Computed values

r2SCAN+rVV10 predicts that the reaction [C5H4N]* + HfI4 → I* + [C5H4N]HfI3* at a full inhibitor layer of pyridine (bound by pyridine → C5H4N* + ½ H2; 4.7 per nm²), less one molecule per cell, on clean (110) facet of W (slab cell with a surface area of 1.48 nm²) (remark: not checked against measurements; from a constrained structure, not a true saddle; the top may be a constrained point on the way into the layer) has an ETS − E(separated reactants) of -0.36 eV.
r2SCAN+rVV10 predicts that the reaction Ru(tmm)(CO)3 → Ru(tmm)(CO)2* + CO (Ru(tmm)(CO)3 = tricarbonyl(trimethylenemethane)ruthenium) at a full inhibitor layer of (dimethylamino)trimethylsilane (bound by SiMe3(NMe2) + H* → SiC3H9* + C2H7N; 2.8 per nm²), less one molecule per cell, on OH-terminated amorphous SiO₂ (4.1 OH nm⁻²) (slab cell with a surface area of 1.45 nm²) (remark: not checked against measurements; one patch of a glass that a learned potential made; the slab has a lower form) has an ETS − E(separated reactants) of 1.28 eV, a barrier height measured from the adsorbed state of 1.94 eV, a transition-state destabilization by the inhibitor (positive if raised), inhibited minus uninhibited surface at their respective best sites of 0.25 eV, a reaction energy to the adsorbed products, relative to the separated reactants of 0.87 eV and a ΔE_rxn (separated reactants → separated products) of 1.10 eV.
rev-vdW-DF2//r2SCAN+rVV10 predicts that the reaction O-[C3H9Si]* + Mo(MeCp)(CO)2(NO) → O-Mo(CO)2(NO)* + [C3H9Si]MeCp (Mo(MeCp)(CO)2(NO) = dicarbonyl(methylcyclopentadienyl)(nitrosyl)molybdenum) at a full inhibitor layer of (dimethylamino)trimethylsilane (bound by SiMe3(NMe2) + H* → SiC3H9* + C2H7N; 2.7 per nm²) on amorphous Al2O3 with 7.2 OH per nm² (1.11 nm² cell) (remark: not checked against measurements; one patch of a glass that a learned potential made; the slab has a lower form) has an ETS − E(separated reactants) of 2.71 eV, a barrier height measured from the adsorbed state of 3.36 eV, a reaction energy to the adsorbed products, relative to the separated reactants of 1.61 eV and a ΔE_rxn (separated reactants → separated products) of 2.35 eV.
optB88-vdW//r2SCAN+rVV10 predicts that the reaction Ru(dmpd)2 → C14H21Ru* + H* (by C-H scission; Ru(dmpd)2 = bis(2,4-dimethylpentadienyl)ruthenium) on clean (0001) facet of Ru (slab cell with a surface area of 1.01 nm²) (remark: r2SCAN+rVV10 missed its lab check on barriers; crowded by its periodic images) has an ETS − E(separated reactants) of -2.60 eV.
r2SCAN+rVV10 gives the reaction RuO4 → RuO4* (in which the surface's Si-N bond parts) at a full inhibitor layer of benzenethiol (bound by PhSH + NH2* → C6H5S* + NH3; 3.4 per nm²), less one molecule per cell, on amorphous Si₃N₄ with 4.3 NH₂ and 4.3 NH per 100 Å² of surface (slab cell with a surface area of 1.16 nm²) (remark: not checked against measurements; a higher saddle may lie on the way; from a constrained structure, not a true saddle; its edge-sharing tetrahedra may be unusually reactive; one patch of a glass that a learned potential made; the slab has a lower form) an ETS − E(separated reactants) of 2.05 eV, a barrier height measured from the adsorbed state of 2.63 eV and a transition-state destabilization by the inhibitor (positive if raised), inhibited minus uninhibited surface at their respective best sites of 1.65 eV.
HSE06-D3(BJ)//r2SCAN+rVV10 predicts that the reaction O-H* + Ru(EtCp)2 → O-Ru(EtCp)* + EtCpH (Ru(EtCp)2 = bis(ethylcyclopentadienyl)ruthenium) at a full inhibitor layer of butanethiol (bound by BuSH + OH* → C4H9S* + H2O; 3.3 per nm²), less one molecule per cell, on OH-terminated amorphous HfO₂ (6.7 OH nm⁻²) (slab cell with a surface area of 1.19 nm²) (remark: not checked against measurements; a lower path may exist; one patch of a glass that a learned potential made) has an ETS − E(separated reactants) of 1.32 eV, a barrier height measured from the adsorbed state of 2.47 eV and a transition-state destabilization by the inhibitor (positive if raised), inhibited minus uninhibited surface at their respective best sites of 0.59 eV.
r2SCAN+rVV10 predicts that the reaction MoCl5 → MoCl4* + Cl* at a full inhibitor layer of butanethiol (bound by BuSH → C4H9S* + ½ H2; 5.6 per nm²), less one molecule per cell, on clean TiN (100) facet (slab cell with a surface area of 1.78 nm²) (remark: not checked against measurements; other bonds change too; the inhibitors move aside, over an unknown barrier; the reference layer relaxed to a lower form; the top may be a constrained point on the way into the layer) has an ETS − E(separated reactants) of 0.04 eV and a transition-state destabilization by the inhibitor (positive if raised), inhibited minus uninhibited surface at their respective best sites of 5.67 eV.